Calculated properties

otherwise H-terminated Si(001)-(2×1) with rebonded SB steps, reaction BH3(g) → BH2* + H* (dissociative adsorption) at the two atoms of the upper terrace's last dimer (bare Si and bare Si), 4.73 nm² cell | r²SCAN+rVV10 (remark: not checked against measurements) | adsorption energy before reaction, E(adsorbed) − E(separated) -2.24 eV | energy of reaction, from isolated reactants to product -2.18 eV
substitutional C on the Si site 4.6 Å below the Si/Ti-terminated C54-TiSi2(131) surface, axes a < b < c, C relaxes off the site | rev-vdW-DF2 | h_C above the clean-surface top atomic plane -4.42 Å | off-site displacement of C 1.63 Å | d_min(C–Si) 1.94 Å | partial charge on C from Bader analysis -2.25 e | maximum displacement of the host atoms 0.22 Å
clean α-Al2O3(0001), C atom (in C5H7O2; bonded to 3 H and C; one of 2 alike) of reacted acetylacetone (enol) (split into C5H7O2 (on Al) and H (on O)), coverage 0.73 per nm² | r²SCAN+rVV10 (remark: other products may be lower) | length of the shortest carbon–hydrogen bond 1.09 Å | maximum bond distance r_max(C–H) 1.10 Å | carbon–carbon bond length 1.49 Å | vertical position with respect to the top non-H surface atom prior to adsorption 3.0 Å
cubic AlAs (space group F-43m), in tension along [100], other stresses relaxed | r²SCAN | interatomic distance of the most elongated Al-As neighbor pair at 0% strain in tension 2.457 Å | interatomic distance of the most elongated Al-As neighbor pair at 1% strain in tension 2.460 Å | interatomic distance of the most elongated Al-As neighbor pair at 2.5% strain in tension 2.466 Å | interatomic distance of the most elongated Al-As neighbor pair at 5% strain in tension 2.475 Å | interatomic distance of the most elongated Al-As neighbor pair at 7.5% strain in tension 2.487 Å | interatomic distance of the most elongated Al-As neighbor pair at 10% strain in tension 2.499 Å
beta-Si3N4, platinum incorporated on the silicon sublattice, in its lowest form at each charge | r²SCAN (remark: the supercell may bias an open shell's anisotropy; not checked against measurements) | lowest of the three principal elastic dipole components, charge +1, Fermi level pinned to the VBM (positive = lattice dilation) 1.8 eV | middle eigenvalue of the elastic dipole tensor, charge state +1, E_F at the valence band maximum (positive for lattice expansion) 10.1 eV | largest principal value of the elastic dipole tensor in charge state +1 with the Fermi level at the VBM (positive for lattice expansion) 19.0 eV
missing oxygen atom in amorphous In-Ga oxide with an In-to-Ga atomic ratio of 3:1 | DD-PBE0 (remark: a learned potential made the glass; not checked against measurements; leaves out sites that trap nothing; some of its traps are shallow in r2SCAN, and may ionise in a larger cell) | transition energy E(+2/0), standard deviation over sites 0.32 eV | std. dev. of ε(+2/0) across sites, each charge state taken after any hop to lower energy 0.35 eV | σ of the (+2/0) transition level over sites, same site for both charge states 0.29 eV
non-crystalline silicon oxycarbide containing 9 atom % C but no H (simulation cell Si42C10O64), one Ar atom, at one cell's bottleneck, in a ring of 10 Si, 1 C and 9 O atoms, centred 2.33 Å from the nearest atom of the undisturbed glass, closest contact Ar to O 2.57 Å | r²SCAN+rVV10 (remark: the glass is a bond-switching model) | hop distance over the barrier 5.9 Å | largest net host-atom displacement for the hop across the barrier 0.2 Å | single-hop migration barrier from the shallower site (coarser settings) 1.18 eV | activation energy for that single hop out of the deeper well (coarser computational settings) 1.18 eV
amorphous In-Ga-Zn-O (In:Ga:Zn = 10:1:1), In atom (bonded to 6 O; 3.80 Å from the defect) at interstitial H (charge -1; as a hydroxyl; nearest metals In at 2.4 Å, In at 2.5 Å, In at 2.6 Å, In at 2.9 Å and In at 3.1 Å) | r²SCAN (remark: such values missed their lab check, which had only other elements; a learned potential made the glass; it may ionize in a larger cell; metals trap two of the electrons, and in HSE06 such forms are almost never as stable as charge +1) | quadrupole coupling constant C_Q of ¹¹⁵In -348 MHz | η (EFG) 0.58
interstitial Zn in a-SiN:H with 20 at.% H, charge +1, Fermi level at mid-gap, mean over cells' lowest sites | DD-PBE0 on r²SCAN geometries (remark: not checked against measurements; the glass is a bond-switching model; the guest binds to a flaw of the glass in some cells) | solution energy relative to an isolated Zn atom 0.72 eV
In vacancy–H complex near the amorphous Al2O3/bixbyite In2O3(001) interface, 3.7 Å into the bixbyite In2O3 from interface 1 | HSE06 (remark: one site in one model; not checked against measurements) | binding energy (positive if bound) relative to interstitial H 7.3 Å into the bixbyite In2O3 (Fermi level at the VBM of bixbyite In2O3) 0.95 eV | binding energy (positive if bound) relative to interstitial H 7.3 Å into the bixbyite In2O3 (Fermi level at mid-gap of bixbyite In2O3) 1.18 eV | binding energy (positive if bound) relative to interstitial H 7.3 Å into the bixbyite In2O3 (Fermi level at the CBM of bixbyite In2O3) 2.34 eV
V-substituted orthorhombic Pca2_1 HfO2 (V on 12.5% of cation sites) compensated by vacancies on 3.12% of cation sites, stress-free, one quasi-random Hf27V4O64 cell, uniform polarization reversal with oxygen crossing the cation planes, through Pbcm | r²SCAN+rVV10 (remark: not checked against measurements) | switching barrier E_b 152.3 meV per formula unit | relative energy of the reversed state (initial state = 0, dopants not redistributed) 4.7 meV per formula unit | P_s along c (ΔP/2) 80.6 μC cm⁻²
gas-phase ion-pair formation e⁻ + Rh(NMe2)2 → Rh(NMe2)⁺ + NMe2⁻ + e⁻ | PBE0-D3(BJ)//ωB97X-D3(BJ) (remark: not checked against measurements; a ground state's spin is unsure) | minimum energy thermochemically required for the reaction at 0 K 8.88 eV
aqueous reaction HF + H10OSi5 (SMILES O[SiH]1[SiH2][SiH2][SiH2][SiH2]1) → SiHF(OH)(SiH2SiH2SiH2SiH3), undissociated molecules at 1 mol/L in pure water, no explicit solvent | PBE0-D3(BJ)/SMD//B3LYP-D4 (remark: checked against only a few measurements; the continuum hydrates HF too weakly) | free energy of reaction ΔG_r (T = 25 °C) -101.9 kJ/mol
a-HfO2 (6.7 OH/nm²), HfI4 adsorbed on a full inhibitor layer of acetylacetone (enol) (bound by Hacac + OH* → C5H7O2* + H2O; 3.3 per nm²), 1.19 nm² cell | rev-vdW-DF2//r²SCAN+rVV10 (remark: not checked against measurements; one patch of a glass that a learned potential made; the adsorbed precursor has a lower state, perhaps behind a barrier) | adsorption energy of the intact molecule, negative when bound -0.49 eV
reaction [Ta(O2)2(OH)2(H2O)]⁻ + H2O2 ⇌ [Ta(O2)3(H2O)2]⁻ + H2O in aqueous solution, ligand, in any protonation state: peroxide | LC-ωPBE-D3(BJ)/SMD//B3LYP-D4 with no outer waters (remark: not checked against measurements, and ωB97M-V/SMD's mean absolute error on binding constants is 8.1 log units) | decadic logarithm of K_eq at 25 °C -2.1
wurtzite AlN (space group P63mc), B on Al's site next to Mg on Al's site, in its lowest form at each charge | HSE06 (remark: not checked against measurements) | defect relaxation volume for q = 0 0.5 Å^3 | formation energy sensitivity to equibiaxial tensile strain in the (001) plane for the defect with charge 0, ∂E_form/∂ε -47 meV/% | dE_f/dε for uniaxial stress ∥ [100] (ε > 0 in tension, q = 0, min. over orientations) -48 meV/% | maximum ∂E_form/∂ε over orientations, uniaxial tension along [100] with lateral relaxation, charge state 0 46 meV/%
CH3O* dissociation to CH3* + O* over the Ru/Si-terminated CsCl-type RuSi(110) slab | harmonic transition-state theory on rev-vdW-DF2 (remark: this method missed its lab check on barriers; the program warned about an electronic state) | log10 of the rate constant of the forward reaction in s⁻¹ at 200 °C -1.9 | log10 of the rate constant of the forward reaction in s⁻¹ at 300 °C 0.8 | log10 of the rate constant of the forward reaction in s⁻¹ at 400 °C 2.7 | log10 of the reverse reaction rate per site in s⁻¹ at unit coverages and 300 °C -1.6
removal of one iodine atom from an isolated SiOI molecule to leave SiO | CCSD(T)//ωB97X-D3(BJ) (remark: not checked against measurements) | 0 K bond dissociation energy 0.43 eV
elementary step SiH3* + * → SiH2* + H* on Mo(321) | rev-vdW-DF2 (remark: this method missed its lab check) | forward activation barrier from the adsorbed reactant 0.09 eV
clean, distorted cubic TaN(100) surface, surface Ta atom (bonded to 5 N, and to N of the adsorbate; 0.6 Å below the adsorbate-free surface's top heavy atom) beside intact adsorbed SiMe3(NHSiMe3), coverage 0.65 per nm² | PBEsol ΔSCF on r²SCAN+rVV10 geometries (remark: its lab check passed, but had no case like this; the thin slab distorts; the surface is metastable, as it has a lower form; the slab is probably too thin, so it may be 0.4 eV off; its calibration, in a metal, may not carry over; at best metastable, as a reacted form is lower) | Ta 4f7/2 BE (vs. E_F, one-point calibration to experiment) 23.88 eV
amorphous In-Ga-Zn-O (In:Ga:Zn = 1:3:6), O atom (of those within 4 Å) whose 1s level changes most at an O vacancy (charge 0) | HSE06 on r²SCAN geometries (remark: such values missed their lab check; a learned potential made the glass; some sites may ionize in a larger cell; some sites include a lasting rearrangement of the glass) | average absolute ¹⁷O quadrupole coupling constant C_Q for 17 sites 4.11 MHz | lower end of the range of ¹⁷O C_Q magnitudes across 17 sites 1.77 MHz | ¹⁷O NMR quadrupolar coupling magnitude abs(C_Q), highest of 17 sites 5.97 MHz | ¹⁷O NQCC (C_Q) magnitude scatter (1σ, N = 17 sites) 1.26 MHz | site-averaged magnitude of C_Q for ¹⁷O coordinated to 2 Ga and 1 Zn (3 sites) 5.26 MHz | site-averaged magnitude of C_Q for ¹⁷O coordinated to 1 Ga and 3 Zn (6 sites) 3.56 MHz
gaseous Ti(OMe)4(AsH3) | PBE0-D3(BJ) | permanent electric dipole moment 0.55 D | E_HOMO -7.62 eV | computed E_LUMO − E_HOMO 6.96 eV | ZPE 496.9 kJ/mol | S° at T = 298 K 632 J/(mol K) | harmonic frequency of the strongest IR band 1192 1/cm
borophosphosilicate glass with three B and two P to 14 Si (modelled as Si28B6P4O75), reaction P-O + H2O → P-OH + H-O of one molecule with one P-O bond, at one 1.56 Å bond picked as typical, with the attacked P bonded to 4 O, and the leaving O to 1 P and 1 Si at an angle of 151° to the bond, at the transition state | r²SCAN+rVV10 (remark: the glass is a bond-switching model; other bonds change too; the highest of 2 saddles; the H passes by way of another atom; a higher saddle may lie on the way) | imaginary-mode wavenumber with the rest of the host held rigid 700 1/cm | r(P_attacked–O_leaving) 1.59 Å | internuclear distance r between the attacked phosphorus and the oxygen of the attacking molecule 2.11 Å | r(O_mol···H_transferred) 1.37 Å | leaving O–transferred H separation 3.22 Å
ZnMe2 adsorbed on hydroxylated β-Ga2O3(010), with 5.8 terminal OH and 5.8 bridging OH per nm², coverage 0.73 per nm², intact | rev-vdW-DF2//r²SCAN+rVV10 (remark: not checked against measurements; at best metastable, as a reacted form is lower in r2SCAN+rVV10) | E_slab+ads − E_slab − E_ads,free -0.54 eV